Simulation summary

With rSCAN, we obtain for YNiRh4 in Cmmm, No. 65 (remark: doubtful: the cell and its end members may not have kept one structure) a mixing energy relative to YNi5 and YRh5 in the P6/mmm structure of -6.807 meV atom⁻¹.